Simulation summary

When Ag1 Rh1 Y4(331) (#216) is calculated with r2SCAN+rVV10, the specific surface energy is 1.3 J m⁻². When Ag3 Ga8 Y3(001) (#71) is calculated with PBEsol, the specific surface energy is 1.2 J m⁻².